Simulation summary

formula & space group & case & functional & remark & result \\
\hline
GeSb2Te4 & Pbam & neutral Sb-on-Ge antisite, 28-atom cell, from the pure elements & r2SCAN+rVV10 & - & defect formation energy 0.22 eV \\
YPt5Al2 & I4/mmm & (100) surface, 10.2 Å film & BEEF-vdW & - & vacuum work function 4.70 eV \\
AgAuTe & C2/m & substitutional sulfur impurity at the tellurium site, 12.5% S & DFT (r2SCAN) & doubtful: it relaxed to a cell whose proportions differ from the given one's by over 8% & DOS near EF (about ±0.4 eV) 0.129 states/eV per atom \\
SnGe3 & Cm & P substituting for Ge (site 4 of 12), 1 in 36 & DFT (r2SCAN) & - & DOS near EF (about ±0.4 eV) 0.106 states/eV per atom \\
CdHgTe2 & I-42d & (110) surface, 6.9 Å film & EV93 & - & E_vac − E_CBM 3.49 eV \\
rutile-type RuO2 & - & substitutional palladium impurity at the ruthenium site, 1 in 8 & hybrid DFT (HSE06) & - & substitutional energy 2.12 eV \\
Cs2NbClI5 & I4mm & neutral iodine vacancy (site 2 of 2), 36-atom cell, from the pure elements & mBEEF & doubtful: it includes the strain energy of another functional's geometry & defect formation energy 1.51 eV \\
La2Rh3CuAl4 & P-4m2 & substitutional manganese impurity at the rhodium site (4-fold site), 1 in 12 & HSE12s & - & DOS near EF (about ±0.4 eV) 0.583 states/eV per atom; near-EF spin polarization 2.02 %; total spin magnetic moment of the cell 3.867 Bohr magnetons; maximum spin magnetic moment on a single atom 4.432 Bohr magnetons \\
Ta7Mo & Pmmm & - & DFT (PBEsol) & - & DOS near EF (about ±0.4 eV) 1.149 states/eV per atom \\
PtAg(010) slab & Pmmn & 4.7 Å film & DFT-LDA & - & vacuum work function 5.68 eV \\
MgCd2S3 & Immm & - & hybrid DFT (HSE06) & - & theoretical Eg 1.66 eV \\
Ag4Cu(001) slab & Cmcm & 4.0 Å film & DFT-LDA & doubtful: it includes the strain energy of another functional's geometry & surface energy σ 1.56 J m-2 \\
Sc4InAlN6 & Pmm2 & substitutional tin impurity at the indium site, 1 in 4 & hybrid DFT (HSE06) & - & substitutional energy 0.53 eV \\
MoO2Cl2 & Pmc2_1 & freestanding sheet, 1 layer & r2SCAN+rVV10 & - & theoretical lowest direct bandgap 2.566 eV \\
MgY4Ga3 & P4/mmm & substitutional silver impurity at the magnesium site, 1 in 4 & hybrid DFT (HSE06) & - & DOS near EF (about ±0.4 eV) 0.437 states/eV per atom \\
famatinite-type Cu3AsSe4 & - & substitutional bismuth impurity at the arsenic site, 1 in 4 & BEEF-vdW & - & DOS near EF (about ±0.4 eV) 0.537 states/eV per atom \\
SrNiSi & P213 & (001) surface, 9.4 Å film & HSEsol & doubtful: it includes the strain energy of another functional's geometry & surface energy σ 1.26 J m-2 \\
SnTe3 & P4/nmm & - & hybrid DFT (HSE06) & - & DOS near EF (about ±0.2 eV) 0.375 states/eV per atom \\
Lu2TaNbO8 & P2 & neutral Lu vacancy (site 2 of 2), 24-atom cell & DFT (PBEsol) & - & total spin magnetic moment of the cell 2.996 Bohr magnetons; maximum spin magnetic moment on a single atom 0.484 Bohr magnetons \\
PtSe & Fm-3m & - & DFT (r2SCAN) & - & VRH Poisson's ratio 0.377; polycrystalline longitudinal sound velocity 3.959 km s⁻¹; polycrystalline shear wave velocity 1.758 km s⁻¹; elastic Debye temperature θD 225.0 K \\
CaScB4 & P6/mmm & - & PET-OMAD-S (machine-learned potential) & - & formation energy from the elements -0.53 eV/atom \\
Ti2Ge & P-62m & - & r2SCAN+rVV10 & - & DOS near EF (about ±0.4 eV) 0.628 states/eV per atom \\
CaLa2ThN4(100) slab & I4/mmm & 7.7 Å film & DFT (r2SCAN) & - & surface energy σ 0.78 J m-2 \\
Cu4As(100) slab & I4/m & 8.7 Å film & PBEsol+D3(BJ) & - & DOS near EF (about ±0.2 eV) 0.334 states/eV per atom \\